DFT results

* InTe (P-6m2): LDA (VWN) (remark: doubtful: it includes the strain energy of another functional's geometry) energy relative to the C2/m phase -6.84 meV per atom
* NbTi3O8 (P2/m): PBE (remark: doubtful: it includes the strain energy of another functional's geometry) energy relative to the C2/m phase -3.05 meV per atom